BaLaRu2Ge2 [P4mm, No. 99], substitutional Ni on the Ru site (NiRu), 1 out of 8 / r2SCAN+rVV10 / substitutional energy: 0.26 eV
CaLa3Se4 [Cmmm, No. 65], substitutional I on the Se site (ISe) (next to 2 Ca and 4 La), 1 out of 16 / TM (remark: doubtful: it includes the strain energy of another functional's geometry) / substitutional energy: 1.76 eV